First-principles data

* intermetallic CaCuSn(10-10) surface [P-62m], 19.1 Å film: r²SCAN work function Φ 3.0 eV
* intermetallic Cs₈Ag₃AuBi₄ [C2/m]: r²SCAN ρ_calc 5.652 g/cm^3, ⟨dNN⟩ 3.286 angstrom, lattice parameter along the a axis 16.53 angstrom, b lattice parameter 11.86 angstrom, length of lattice vector c 8.429 angstrom, conventional unit cell angle β 120.6 degrees
* Ge₂BiInTe₅ [P3m1], V_{Te}⁰ (site 4 of 5), 36-atom cell, from the pure elements: HSE (remark: doubtful: it includes the strain energy of another functional's geometry) ΔEf 1.3 eV
* lanthanum arsenide (LaAs₅) [P2₁/m], V_{As}⁰ (3-fold site), 36-atom cell, As-rich: GGA-PBEsol (remark: doubtful: a label or description may not fit the structure that was computed) ΔEf 0.4 eV
* yttrium indium telluride (Y₁₀In₃Te₃) [P-62m], V_{In}⁰, 32-atom cell: r2SCAN+D3(BJ)-ATM near-Fermi-level density of states (DOS, window half-width ≈ 0.4 eV) 0.789 states/eV per atom
* ScZrIrAg [F-43m], (110) surface, 7.0 Å film: r²SCAN near-Fermi-level density of states (DOS, window half-width ≈ 0.2 eV) 0.715 states/eV per atom
* Ga₂S₂Te [I4₁md], Al_{Ga}, 1 in 12: HSE lattice parameter along the a axis 7.158 angstrom, length of lattice vector c 10.28 angstrom, average distance from the dopant site to its 4 nearest neighbors 2.365 angstrom, lattice volume change on a per-atom basis -0.165 %
* intermetallic Nb₆RhAu [Pm-3], V_{Au}⁰, 32-atom cell: BEEF-vdW near-Fermi-level density of states (DOS, window half-width ≈ 0.4 eV) 1.057 states/eV per atom